First-principles data

formula & symmetry & system & theory & remark & result \\
\hline
ordered Hg$_{0.25}$Zn$_{0.75}$Te & Pmm2 & - & PET-OMat-S (machine-learned potential) & - & formation energy from the elements -0.4 eV per atom \\
Cl2 Hg1 O2 Pb2 & C2/m & - & r²SCAN & - & cell volume per atom 22 Å³/atom \\
ordered Sr$_{0.5}$Ca$_{0.5}$LaIn$_2$ & R-3m & Ag$_{\mathrm{In}}$ defect (14-fold site), 1 in 16 & r2SCAN-L & - & DOS within ~0.4 eV of E$_F$ 0.669 states/eV per atom \\
Pt1 Se6 Sn2 & R-3 & two-dimensional crystal, 1 layer & HSE06 & - & computed min. direct gap 2.260 eV \\
Rh3 Si1 Y2 & R-3m & v$_{\mathrm{Si}}^{×}$ defect, 24-atom cell, from the pure elements & PBEsol & - & E$_f$ 3.7 eV \\
La1 P2 Y1(11-20) slab & R-3m & 10.2 Å film & vdW-DF-C09 & doubtful: it includes the strain energy of another functional's geometry & surface energy σ 1.7 J m⁻² \\
Bi1 Ge2 Te3 Y6 & C2/m & Bi$_{\mathrm{Te}}^{×}$ defect (site 1 of 2), 36-atom cell, from the pure elements & PBEsol & doubtful: it relaxed to a cell whose proportions differ from the given one's by over 8% & E$_f$ 1.2 eV \\
HfZrGe2As2 & P4mm & - & PBEsol & - & DOS within ~0.4 eV of E$_F$ 0.332 states/eV per atom \\
In2SbTe & P4/mmm & neutral In vacancy (next to 4 Sb and 2 Te), 32-atom cell & r²SCAN & - & DOS within ~0.4 eV of E$_F$ 0.343 states/eV per atom \\
ordered In$_{0.5}$Al$_{0.5}$P & Pmm2 & v$_{\mathrm{Al}}^{×}$ defect (site 3 of 3), 24-atom cell, from the pure elements & r²SCAN & doubtful: it includes the strain energy of another functional's geometry & E$_f$ 5.4 eV \\
elpasolite Rb$_2$NaTiF$_6$ & - & Cl$_{\mathrm{F}}$ defect, 1 in 24 & r²SCAN & - & degree of spin polarisation around E$_F$ 100 %; total spin magnetic moment of the cell 4 μ_B; max. atomic spin moment m$_s$ 0.781 μ_B \\
In1 Mg1 Ni1(100) slab & Pnma & 12.8 Å film & PBEsol & - & DOS within ~0.2 eV of E$_F$ 0.614 states/eV per atom \\
O1 Sc2 Zr1 & P6$_3$/mmc & - & SevenNet-l3i5 (machine-learned potential) & doubtful: it relaxed to a cell whose proportions differ from the given one's by over 8%; without LO-TO splitting & highest phonon wavenumber at q = 0 (without LO–TO splitting) 564 1/cm \\
Mn3Ga2Al2 & C2/m & (100) surface, 4.0 Å film & PBEsol & - & net magnetization 1.2 μB/atom \\
TiTa2Nb3Ge3 & R3 & - & HSE06 & - & computed VBM–CBM gap 0.0 eV \\
Co3 Fe5 Pd2(101) slab & P4/mmm & 10.8 Å film & PET-OMat-S (machine-learned potential) & - & surface energy σ 2.2 J m⁻² \\
Cu1 Ni1 Sr2(11-20) slab & R3m & 8.3 Å film & r²SCAN & - & work function 2.7 eV \\
Hf1 Ni1 Ru1 Si2 & I-4m2 & - & TM & doubtful: it includes the strain energy of another functional's geometry & formation energy from the elements -0.8 eV per atom \\
A15 V$_3$Au & - & Hf$_{\mathrm{V}}$ defect, 1 in 24 & PBEsol & - & unit-cell parameter a 4.837 Å; avg. dopant–NN distance (14 neighbors) 2.869 Å; relative change in volume per atom 1.824 % \\
Sc4Sb3Se & Pmm2 & - & rMS-RPBEl & - & DOS within ~0.4 eV of E$_F$ 0.375 states/eV per atom \\
Ag2 Ge1 S3 & P2$_1$/c & - & MACE-MPA-0 (machine-learned potential) & - & K$_0$ 24 GPa \\
TiIr2Ga & I4/mmm & (100) surface, 8.1 Å film & r²SCAN & - & work function 4.5 eV \\
Pb4 Se1 Sn1 Te4 & R-3m & - & PBEsol & - & K$_0$ 47 GPa \\
Cl6 Ir1 Mg1 Rb1(11-20) slab & P312 & 12.5 Å film & TASK & - & EA 4.8 eV \\